DFT results

- SrTl(100) deposited on BaH2(100): r2SCAN+rVV10 smallest cross-interface atomic separation 1.97 Å, interfacial dipole 1.15 eV
- Cmc21 Bi2GeO5(110) on I-42d MgSiAs2(110): r2SCAN+rVV10 with HSE06 band edges valence band offset of the film with respect to the substrate -2.38 eV, conduction band offset of the film with respect to the substrate -0.608 eV